Calculated properties

near-interface W_Ga plus H in an a-Al2O3/a-InGa3Zn2O8 stack, 0.6 Å into the amorphous InGa3Zn2O8 from interface 1 by HSE06 (remark: one site in one model; one charge is only metastable; the glass itself may hold the carrier; this method missed its lab check) → E(+2/+1) − E_V, with E_V of amorphous InGa3Zn2O8 3.39 eV